Calculated properties

[r2SCAN+rVV10//rev-vdW-DF2] atomic O adsorbed on Mo(110) precovered with 2.3 acac per nm², 1.75 nm² cell, acac: acetylacetonate (remark: the same calculation in rev-vdW-DF2 missed its lab check on clean surfaces; the layer has a lower arrangement that the search missed; the clean surface's cell may differ in width): adsorption energy difference from the bare surface (positive if weaker) = -0.11 eV
[rev-vdW-DF2] HF adsorbed on F-precovered Ru(0001) with 11.8 F atoms per nm², 1.02 nm² cell (remark: this method missed its lab check on clean surfaces; an adsorbed state may be short-lived; it binds differently on the clean surface): adsorption energy difference from the bare surface (positive if weaker) = -0.44 eV
[optB88-vdW//rev-vdW-DF2] CH₃OH on Cp-precovered Rh(111) (1.9 Cp/nm²), 1.57 nm² cell (remark: the same calculation in rev-vdW-DF2 missed its lab check on clean surfaces; the clean surface's cell may differ in width; it binds differently on the clean surface): adsorption energy difference from the bare surface (positive if weaker) = 0.08 eV